Calculated properties

Fe8C (space group I4/mmm), (101) surface; DFT-r2SCAN; work function: 4.89 eV
Co3Mn2Si (132) (space group #65); DFT-r2SCAN; work function: 4.55 eV
Bi2SnSr2 (121) (space group #71); r2SCAN+rVV10; work function: 3.49 eV
Fe3B4 (space group Immm), (112) surface; DFT-r2SCAN; work function: 4.88 eV
Sc12Ni6Si (space group Im-3), (211) surface; DFT-r2SCAN; work function: 3.18 eV
Fe2GeSi (space group P4/mmm), (110) surface, no spin; r2SCAN+rVV10; work function: 4.87 eV
Rb2Cs4O (110) (space group #11); DFT-r2SCAN; work function: 1.82 eV
Bi5S7 (space group C2/m), (101) surface; r2SCAN+rVV10; work function: 4.21 eV